[HSE06 on r2SCAN geometries] amorphous multicomponent oxide with In, Ga and Zn cations in a mole ratio of 2:1:3, O atom (bonded to 4 Zn; 3.18 Å from the defect) at an O vacancy holding one H (charge -1; as H on metal; the missing O was bonded to 2 In and 1 Ga; nearest metals In at 1.9 Å, Ga at 1.9 Å, In at 2.4 Å, Zn at 2.6 Å and Zn at 3.3 Å) (remark: such values missed their lab check; a learned potential made the glass; it may ionize in a larger cell; metals trap two of the electrons, and in HSE06 such forms are almost never as stable as charge +1): quadrupole coupling C_Q of ¹⁷O = -2.97 MHz
[r2SCAN] a-In-Ga-O (cation ratio In:Ga = 1:5), O atom (bonded to 1 In and 2 Ga at 1.86 to 2.04 Å), defect-free, quenched sample 7 (remark: such values missed their lab check; a learned potential made the glass): quadrupole coupling C_Q of ¹⁷O = 5.17 MHz, field-gradient asymmetry η = 0.33
[LAK on r2SCAN geometries] amorphous multicomponent oxide with In, Ga and Zn cations in a mole ratio of 4:1:1, O atom (bonded to 3 In and 1 Zn; to 3 In without the defect; 2.82 Å from the defect) at interstitial H (charge -1; as H on metal; nearest metals Zn at 1.7 Å, In at 1.8 Å, Ga at 2.8 Å, In at 3.3 Å and In at 3.4 Å) (remark: such values missed their lab check; a learned potential made the glass; usually not the lowest form at this charge): quadrupole coupling C_Q of ¹⁷O = 2.74 MHz
[HSE06 on r2SCAN geometries] a-In-Zn-O (cation ratio In:Zn = 1:3), O atom (bonded to 2 In and 2 Zn; 3.67 Å from the defect) at interstitial H (charge -1; as H on metal; nearest metals Zn at 1.7 Å, Zn at 1.8 Å, Zn at 2.4 Å, Zn at 3.0 Å and Zn at 3.3 Å) (remark: such values missed their lab check; a learned potential made the glass; it may ionize in a larger cell; usually not the lowest form at this charge): quadrupole coupling C_Q of ¹⁷O = 2.70 MHz
[HSE06 on r2SCAN geometries] amorphous In-Ga-Zn oxide (In:Ga:Zn = 2:3:1), O atom (bonded to 1 In and 2 Ga at 1.81 to 2.20 Å), defect-free, quenched sample 4 (remark: such values missed their lab check; a learned potential made the glass): quadrupole coupling C_Q of ¹⁷O = 5.67 MHz
[r2SCAN] non-crystalline InGaZnO4 formed by cooling at 3 kelvin per picosecond, O atom (bonded to 2 Ga and 1 Zn; 3.09 Å from the defect) at an O vacancy with one H 2.2 Å away (charge -1; as H on metal; the missing O was bonded to 2 Ga and 1 Zn; the metals nearest to the vacant site are Ga at 1.6 Å, Ga at 1.6 Å, Zn at 2.1 Å, Ga at 3.2 Å and Zn at 3.4 Å) (remark: such values missed their lab check; a learned potential made the glass; metals trap two of the electrons, and in HSE06 such forms are almost never as stable as charge +1): quadrupole coupling C_Q of ¹⁷O = 5.01 MHz, field-gradient asymmetry η = 0.58
[HSE06 on r2SCAN geometries] a-In-Ga-O (cation ratio In:Ga = 1:2), O atom (bonded to 3 Ga; 2.88 Å from the defect) at an O vacancy (charge +2; the missing O was bonded to 1 In and 2 Ga; nearest metals Ga at 2.1 Å, In at 2.1 Å, Ga at 2.2 Å, Ga at 2.6 Å and Ga at 3.4 Å) (remark: such values missed their lab check; a learned potential made the glass): quadrupole coupling C_Q of ¹⁷O = 4.51 MHz
[HSE06 on r2SCAN geometries] amorphous In-Zn oxide (In:Zn = 1:1), O atom (bonded to 3 In and 1 Zn at 1.97 to 2.32 Å), defect-free, quenched sample 6 (remark: such values missed their lab check; a learned potential made the glass): quadrupole coupling C_Q of ¹⁷O = 2.56 MHz
[HSE06 on r2SCAN geometries] amorphous In-Ga oxide (In:Ga = 1:1), O atom (bonded to 3 In; 2.83 Å from the defect) at an O vacancy (charge +2; the missing O was bonded to 1 In and 2 Ga; nearest metals In at 2.2 Å, Ga at 2.4 Å, Ga at 2.8 Å, In at 2.9 Å and In at 3.4 Å) (remark: such values missed their lab check; a learned potential made the glass; includes a lasting rearrangement of the glass): quadrupole coupling C_Q of ¹⁷O = 5.42 MHz
[r2SCAN] amorphous multicomponent oxide with In, Ga and Zn cations in a mole ratio of 1:4:1, O atom (bonded to 3 In at 2.03 to 2.14 Å), defect-free, quenched sample 6 (remark: such values missed their lab check; a learned potential made the glass): quadrupole coupling C_Q of ¹⁷O = 5.39 MHz, field-gradient asymmetry η = 0.36
[r2SCAN] amorphous In-Zn oxide (In:Zn = 1:2), O atom (bonded to 2 In and 2 Zn; 3.31 Å from the defect) at an O vacancy (charge +2; the missing O was bonded to 1 In and 3 Zn; nearest metals Zn at 1.6 Å, Zn at 2.2 Å, Zn at 2.2 Å, In at 3.2 Å and In at 3.3 Å) (remark: such values missed their lab check; a learned potential made the glass; includes a lasting rearrangement of the glass): quadrupole coupling C_Q of ¹⁷O = 2.22 MHz, field-gradient asymmetry η = 0.47
[r2SCAN] amorphous multicomponent oxide with In, Ga and Zn cations in a mole ratio of 5:1:6, O atom (bonded to 2 In, 1 Ga and 1 Zn; 3.47 Å from the defect) at an O vacancy (charge 0; the missing O was bonded to 2 In and 1 Ga; nearest metals In at 1.6 Å, Ga at 1.7 Å, In at 2.4 Å, Zn at 3.3 Å and In at 3.6 Å) (remark: such values missed their lab check; a learned potential made the glass; it may ionize in a larger cell): quadrupole coupling C_Q of ¹⁷O = 1.83 MHz, field-gradient asymmetry η = 0.89
[LAK on r2SCAN geometries] amorphous multicomponent oxide with In, Ga and Zn cations in a mole ratio of 3:2:1, O atom (bonded to 1 In, 2 Ga and 1 Zn; 2.83 Å from the defect) at an O vacancy holding one H (charge -1; as H on metal; the missing O was bonded to 2 In, 1 Ga and 1 Zn; nearest metals Ga at 2.1 Å, In at 2.1 Å, Zn at 2.5 Å, In at 2.5 Å and In at 3.6 Å) (remark: such values missed their lab check; a learned potential made the glass; metals trap two of the electrons, and in HSE06 such forms are almost never as stable as charge +1; includes a lasting rearrangement of the glass): quadrupole coupling C_Q of ¹⁷O = 2.89 MHz
[HSE06 on r2SCAN geometries] amorphous In-Ga oxide (In:Ga = 2:1), O atom (bonded to 3 In and 1 Ga; 2.56 Å from the defect) at an O vacancy (charge 0; the missing O was bonded to 2 In and 1 Ga; nearest metals Ga at 1.7 Å, In at 1.9 Å, In at 2.4 Å, In at 3.0 Å and Ga at 3.1 Å) (remark: such values missed their lab check; a learned potential made the glass): quadrupole coupling C_Q of ¹⁷O = 1.81 MHz
[r2SCAN] a-Ga-Zn-O (cation ratio Ga:Zn = 1:2), O atom (bonded to 1 Ga and 3 Zn; 3.34 Å from the defect) at interstitial H (charge -1; as a hydroxyl; nearest metals Zn at 2.2 Å, Zn at 2.4 Å, Zn at 2.4 Å, Zn at 2.5 Å and Zn at 2.6 Å) (remark: such values missed their lab check; a learned potential made the glass; metals trap two of the electrons, and in HSE06 such forms are almost never as stable as charge +1; includes a lasting rearrangement of the glass): quadrupole coupling C_Q of ¹⁷O = -2.50 MHz, field-gradient asymmetry η = 0.43
[r2SCAN] a-Ga-Zn-O (cation ratio Ga:Zn = 5:1), O atom (bonded to 3 Ga; 2.71 Å from the defect) at an O vacancy holding two H (charge +2; as one H on metal and a hydroxyl; the missing O was bonded to 2 Ga and 1 Zn; nearest metals Ga at 1.8 Å, Ga at 2.1 Å, Zn at 2.5 Å, Ga at 2.9 Å and Ga at 3.1 Å) (remark: such values missed their lab check; a learned potential made the glass): quadrupole coupling C_Q of ¹⁷O = 5.81 MHz, field-gradient asymmetry η = 0.23
[HSE06 on r2SCAN geometries] amorphous In-Ga-Zn oxide (In:Ga:Zn = 1:1:4), O atom (bonded to 2 Ga and 1 Zn; 2.83 Å from the defect) at an O vacancy holding two H (charge +2; as one H on metal and a hydroxyl; the missing O was bonded to 1 In, 1 Ga and 2 Zn; nearest metals Ga at 1.9 Å, Zn at 2.0 Å, In at 2.6 Å, Ga at 3.3 Å and Zn at 3.5 Å) (remark: such values missed their lab check; a learned potential made the glass; the structure isn't a minimum in HSE06; the sign means little, as η is near 1): quadrupole coupling C_Q of ¹⁷O = 4.17 MHz
[HSE06 on r2SCAN geometries] amorphous Ga2O3, O atom (bonded to 3 Ga; 2.46 Å from the defect) at an O vacancy holding one H (charge +1; as H on metal; the missing O was bonded to 3 Ga; nearest metals Ga at 1.8 Å, Ga at 2.1 Å, Ga at 2.4 Å, Ga at 3.2 Å and Ga at 3.5 Å) (remark: such values missed their lab check; a learned potential made the glass): quadrupole coupling C_Q of ¹⁷O = 6.04 MHz
[HSE06 on r2SCAN geometries] amorphous multicomponent oxide with In, Ga and Zn cations in a mole ratio of 1:3:2, O atom (bonded to 1 In, 1 Ga and 1 Zn; to 1 In, 2 Ga and 1 Zn without the defect; 2.78 Å from the defect) at an O vacancy (charge 0; the missing O was bonded to 1 Ga and 3 Zn; nearest metals Zn at 1.2 Å, Ga at 1.4 Å, Zn at 3.0 Å, Zn at 3.2 Å and Ga at 3.2 Å) (remark: such values missed their lab check; a learned potential made the glass; includes a lasting rearrangement of the glass): quadrupole coupling C_Q of ¹⁷O = 2.44 MHz
[r2SCAN] amorphous multicomponent oxide with In, Ga and Zn cations in a mole ratio of 1:1:2, O atom (bonded to 2 In and 1 Ga; 3.00 Å from the defect) at an O vacancy (charge 0; the missing O was bonded to 2 In and 2 Zn; nearest metals Zn at 1.6 Å, In at 1.9 Å, In at 2.4 Å, Zn at 2.6 Å and Ga at 3.3 Å) (remark: such values missed their lab check; a learned potential made the glass): quadrupole coupling C_Q of ¹⁷O = 4.34 MHz, field-gradient asymmetry η = 0.60
[r2SCAN] In2O3 in the amorphous state, O atom (bonded to 3 In; 1.52 Å from the defect) at interstitial H (charge +1; as a hydroxyl; nearest metals In at 2.6 Å, In at 2.7 Å, In at 2.7 Å, In at 2.9 Å and In at 2.9 Å) (remark: such values missed their lab check; a learned potential made the glass): quadrupole coupling C_Q of ¹⁷O = 3.15 MHz, field-gradient asymmetry η = 0.38
[HSE06 on r2SCAN geometries] a-Ga-Zn-O (cation ratio Ga:Zn = 2:1), O atom (bonded to 3 Ga; 3.14 Å from the defect) at interstitial H (charge +1; as a hydroxyl; nearest metals Ga at 2.3 Å, Zn at 2.4 Å, Ga at 2.5 Å, Ga at 2.5 Å and Zn at 2.6 Å) (remark: such values missed their lab check; a learned potential made the glass): quadrupole coupling C_Q of ¹⁷O = 5.68 MHz
[LAK on r2SCAN geometries] amorphous multicomponent oxide with In, Ga and Zn cations in a mole ratio of 10:1:1, O atom (bonded to 3 In; 2.66 Å from the defect) at an O vacancy (charge 0; the missing O was bonded to 3 In and 1 Zn; nearest metals In at 2.1 Å, In at 2.1 Å, Zn at 2.6 Å, In at 2.9 Å and Zn at 3.7 Å) (remark: such values missed their lab check; a learned potential made the glass): quadrupole coupling C_Q of ¹⁷O = 4.30 MHz
[HSE06 on r2SCAN geometries] a-In-Zn-O (cation ratio In:Zn = 2:1), O atom (bonded to 1 In and 3 Zn at 1.94 to 2.30 Å), defect-free, quenched sample 5 (remark: such values missed their lab check; a learned potential made the glass): quadrupole coupling C_Q of ¹⁷O = -2.20 MHz